{"compound": "Zr(NMe2)4 adsorbed on α-cristobalite SiO2(101) with 4.9 single silanols per nm²", "system": "coverage 0.61 per nm², reacted: ZrC8H26N4 (with H2 from the surface, on O)", "method": "HSE06-D3//r²SCAN+rVV10", "remark": "the same calculation in r2SCAN+rVV10 missed its lab check; other products may be lower", "E_ads for reactive adsorption from the gas phase (negative if exothermic) [eV]": -2.75}
{"compound": "HCHO on Si(100)-(2×1) with each dimer atom capped by a single Cl", "system": "coverage 0.85 per nm², reacted: its O on 1 Si, its C on 1 Si, inserted into a surface bond, and in the surface 1 Si-Si bond opened", "method": "HSE06-D3//r²SCAN+rVV10", "remark": "not checked against measurements; other products may be lower", "E_ads for reactive adsorption from the gas phase (negative if exothermic) [eV]": -1.25}